Simulation summary

Crystal  Case  Method  Remark  κ_⊥ (static, perpendicular to c, fixed strain)  Static dielectric constant parallel to c at constant strain, ε_∥^S
wurtzite-type GaN with magnesium substituted on 16.7% and titanium on 16.7% of the cation sites  (0001) film at +2% biaxial strain, one quasi-random Ga32Mg8Ti8N48 cell  DFT (r2SCAN)  not checked against measurements  11.46  13.32